First-principles data

SrSb (P-6m2) was studied in derived from the RPA on formation and cohesion (on PBEsol's orbitals), where its formation energy of a compound per Sr atom by the RPA equals -2.14 eV.
Within derived from the RPA on formation and cohesion (on PBEsol's orbitals), SrSn (No. 63) is found to have a formation energy of a compound per Sr atom by the RPA of -1.52 eV.
Within derived from the RPA on formation and cohesion (on PBEsol's orbitals), Sr2Sb (No. 139) is found to have a formation energy of a compound per Sr atom by the RPA of -1.46 eV.